Calculated properties

At the r2SCAN+rVV10 level, an adatom of Ni on free-standing monolayer WS2 (2H) under 2% biaxial tension (remark: not checked against measurements) shows a binding energy of the free neutral atom to the sheet (positive if bound) of 3.07 eV.
At the HSE06 hybrid DFT level, the intralayer interstitial Si_i in unsupported monolayer WSi2N4 (remark: the same atoms are lower as another defect; not checked against measurements) shows a binding energy of the free neutral atom to the sheet (positive if bound) of -4.25 eV.
According to r2SCAN+rVV10, isolated tantalum adatom on an unsupported 2H-MoS2 monolayer (remark: the same atoms are lower as another defect; not checked against measurements) has a binding energy of the free neutral atom to the sheet (positive if bound) of 3.40 eV.
At the HSE06 hybrid DFT level, free-standing single layer of 1T-PtS2 with one adsorbed palladium atom (remark: not checked against measurements) shows a binding energy of the free neutral atom to the sheet (positive if bound) of 1.70 eV.
At the r2SCAN+rVV10 level, an adatom of Ag on free-standing monolayer InSe (remark: not checked against measurements) shows a binding energy of the free neutral atom to the sheet (positive if bound) of 0.94 eV.